{"formula": "bixbyite In₂O₃", "case": "magnesium–magnesium complex (MgIn–MgIn)", "xc": "PBE0", "remark": "the host may rearrange around Mg_In–Mg_In(+1)", "(+1/0) defect level above the top of the valence band [eV]": 0.84}
{"formula": "CoSF", "sg": "P2/m", "case": "(001) surface, ending in half a plane of F over half a plane of Co, half a plane of F and S", "xc": "r²SCAN", "γ_surf [J m-2]": 0.48}
{"formula": "In₆Se₇", "sg": "P2₁/m, monoclinic", "case": "(100) facet, InSe-terminated, with Se beneath", "xc": "r2SCAN+rVV10", "isotropic part of the surface stress tensor (positive for tension) [N/m]": 0.5}
{"formula": "Sr₂Zr₃O₈", "sg": "C2/m, monoclinic", "case": "strontium on the zirconium site (SrZr), 4h site at (0, 0.26, 0.5)", "xc": "r2SCAN with HSE06 band edges", "number of unpaired electrons in the +3 charge state": 1, "number of unpaired electrons in the +2 charge state": 0.00, "number of unpaired electrons in the -1 charge state": 1, "number of unpaired electrons in the -2 charge state": 0.00}
{"formula": "Ru₂NbIn", "sg": "Fm3̄m, cubic", "case": "(100) facet, terminated by a half layer of Ru, with NbIn beneath", "xc": "r²SCAN", "outward relaxation of surface Ru atoms relative to the slab center [angstrom]": -0.33}
{"formula": "Sc3PdPt2In3", "sg": "P-62m", "case": "(11-21) surface, ending in half a plane of Pd over 2 Pt and, on the other side, ending in half a plane of Pd over In", "xc": "r²SCAN", "average surface energy of the two slab faces [J m-2]": 1.31, "tensile surface stress averaged over both faces and all in-plane directions [N/m]": 1.3}
{"formula": "HfZrO4", "sg": "Cmmm", "case": "Zr vacancy", "xc": "HSE", "(+2/+1) defect level above the top of the valence band [eV]": 0.16, "(+2/+1) defect level below the bottom of the conduction band [eV]": 5.14, "(+1/0) defect level above the top of the valence band [eV]": 1.01, "(+1/0) defect level below the bottom of the conduction band [eV]": 4.30, "(0/−1) defect level above the top of the valence band [eV]": 1.19, "(0/−1) defect level below the bottom of the conduction band [eV]": 4.11}
{"formula": "Zr₂TaRu₅Si₂", "sg": "P4/mbm, tetragonal", "case": "dilute solid solution of tungsten", "xc": "r²SCAN", "remark": "it replaces Ta; with a chemical potential of -1.09 eV for the replaced atom", "ΔH_sol (elemental solute reference) [eV]": 0.61}